Simulation summary

With DFT-PBEsol, we obtain for a single Sn adatom on Rh(110) a distance to the nearest Rh atom (at the easiest hop's saddle) of 2.53 Å, a height above the clean surface's outermost atom (at the easiest hop's saddle) of 1.51 Å, a Bader charge (at the easiest hop's saddle) of 0.53 e and a magnitude of its Hirshfeld spin moment (at the easiest hop's saddle) of 0.00 μB.